crystal  case  functional  remark  result
hydroxylated β-Ga2O3(010), with 5.8 terminal OH and 5.8 bridging OH per nm²  reaction O-H* + Sn(tBu)(NMe2)3 → O-Sn(tBu)(NMe2)2* + HNMe2 (first ligand exchange), 1.37 nm² cell  ωB97M-V//r²SCAN+rVV10  not checked against measurements; other bonds change too  overall reaction energy, from separated reactants to separated products -1.30 eV; reaction energy from separated reactants to adsorbed products, before desorption -1.36 eV
non-crystalline HfO2 with 6.7 surface OH groups per square nanometer  reaction O-H* + Hf(NMe2)4 → O-Hf(NMe2)3* + HNMe2 (Hf(NMe2)4 = tetrakis(dimethylamido)hafnium) at a full inhibitor layer of 2,2,6,6-tetramethyl-3,5-heptanedione (enol) (bound by Hthd + OH* → C11H19O2* + H2O; 1.7 per nm²), in-plane cell area 1.19 nm², pressure of the gas 10 Pa  transition-state theory on HSE06-D3(BJ)//r²SCAN+rVV10  not checked against measurements; a surface atom is drawn up, over an unknown barrier; an unconfirmed saddle; one patch of a glass that a learned potential made; with estimated vibrations  Arrhenius activation energy at 250 °C, relative to the adsorbed state 1.89 eV; base-10 logarithm of the unimolecular rate constant from the adsorbed state in s⁻¹ at 250 °C -8.3; log k_b (base 10, backward reaction, s⁻¹) at 250 °C 9.3; log10 of the reactive sticking coefficient at 250 °C -21.8
amorphous Si3N4 with 4.3 NH2 and 4.3 NH per nm²  reaction [CH3O3S]* + MoCl5 → Cl* + [CH3O3S]MoCl4 at a full inhibitor layer of methanesulfonic acid (bound by MeSO3H + NH2* → CH3SO3* + NH3; 3.4 per nm²), 1.16 nm² cell, gas at 10 Pa  transition-state theory on HSE06-D3(BJ)//r²SCAN+rVV10  not checked against measurements; its edge-sharing tetrahedra may be unusually reactive; one patch of a glass that a learned potential made; the slab has a lower form; with estimated vibrations  log10 of the net turnover frequency in s⁻¹ at 250 °C, neglecting competing reactions -16.5; log10 of the net turnover frequency in s⁻¹ at 400 °C, neglecting competing reactions -13.3; log10 of the net turnover frequency in s⁻¹ at 550 °C, neglecting competing reactions -11.2
bare NiSi (010) substrate (Pnma axes, b < a, c)  C atom (in CH3; bonded to 3 H, and to Si of the surface) of reacted ZnMe2 (split into CH3Zn (on Ni and Si) and CH3 (on Si)), θ = 0.89 nm⁻²  r²SCAN ΔSCF on r²SCAN+rVV10 geometries  not checked against measurements; the thin slab distorts; the surface is metastable, as it has a lower form; other products may be lower  core-level C 1s binding-energy shift (relative to C bonded to 3 H and Zn in gaseous ZnMe2, after adding the adsorbate-free surface's work function) -1.34 eV; initial-state part of the C 1s shift (relative to C bonded to 3 H and Zn in gaseous ZnMe2, after adding the adsorbate-free surface's work function) 1.00 eV; final-state (screening) part of the C 1s shift (relative to C bonded to 3 H and Zn in gaseous ZnMe2, after adding the adsorbate-free surface's work function) -2.34 eV
amorphous In-Ga oxide (In:Ga = 1:5)  O atom (bonded to 1 In and 2 Ga at 1.83 to 2.12 Å), defect-free, quenched sample 1  LAK on r²SCAN geometries  such values missed their lab check; a learned potential made the glass  oxygen-17 quadrupolar coupling C_Q 5.03 MHz
a-InGaZnO4 at a low density of 5.24 g/cm³  In atom (bonded to 5 O; 3.25 Å from the defect) at an O vacancy holding two H (charge 0; as two H on metals; the missing O was bonded to 2 Ga and 2 Zn; nearest metals Ga at 1.8 Å, Zn at 2.1 Å, Ga at 2.7 Å, Zn at 2.7 Å and Zn at 3.6 Å)  HSE06 on r²SCAN geometries  such values missed their lab check, which had only other elements; a learned potential made the glass; includes a lasting rearrangement of the glass  indium-115 quadrupolar coupling C_Q -244 MHz
individual Co atom on the (100) surface of Pd  -  transition-state theory on PBEsol  the same calculation in r2SCAN+rVV10 missed its lab check on barriers  hopping rate per path in the easiest direction at 25 °C 1.4e-06 s⁻¹; hopping rate per path in the easiest direction at 100 °C 0.0072 s⁻¹; hopping rate per path in the easiest direction at 250 °C 120 s⁻¹; hopping rate per path in the easiest direction at 400 °C 27000 s⁻¹
a-SiOCN containing 11 at.% H (Si40O40N18C10H14 cell)  one Xe atom, in the ring of 11 Si, 2 C, 2 N and 7 O atoms forming one cell's bottleneck, centered 2.32 Å from the closest atom of the undeformed glass, with a closest contact of 2.56 Å between Xe and H  PBE0-D3(BJ) on r²SCAN+rVV10 geometries  not checked against measurements; the glass is a bond-switching model  permeation barrier (highest point on the lowest-barrier path through the glass, relative to the free gas) 0.92 eV; migration barrier from the lowest-energy site to the highest saddle point on the most favorable path through the glass 1.38 eV
the gas-phase dissociation CF3CHO⁺ → CF3CO + H⁺  parent molecule: trifluoroacetaldehyde  ωB97M-V//ωB97X-D3(BJ)  not checked against measurements  E_diss at 0 K 6.33 eV
gaseous AlO2  name: aluminium dioxide  PBE0-D3(BJ)//ωB97X-D3(BJ)  not checked against measurements; a ground state's spin is unsure  adiabatic IE with rearrangement upon ionization 9.95 eV
rutile TiO2 with 1 Be for Ti and 1 interstitial Be in 16 formula units  lowest arrangement found, stress-free, space group C2/m  HSE06 on r²SCAN+rVV10 geometries  not checked against measurements; the rutile cell is partly reconstructed; the rutile cell can't hold a distortion that may lower it  calculated E_gap 3.5 eV
Si0.5Ge0.5(100) fully covered by OH–Si–Ge–H dimers, with the adsorbates on alternating sides of the row  etch step (*Ge)(*GeH)(*Si)Si(OH) + HF(g) + HF(g) → (*Ge)(*GeH)SiF(OH) + *SiH + HF(g) (HF breaking the Si-Si back bond, with a second HF as the proton's relay), reacting Si initially bonded to O (1.66 Å), Si (2.36 Å), Ge (2.40 Å) and Ge (2.47 Å), breaking the 2.36 Å bond, cell area 1.22 nm²  HSE06-D3(BJ)//r²SCAN+rVV10  not checked against measurements; a better way to the gas may need less; one random arrangement of the alloy  E_des of the gaseous product 0.44 eV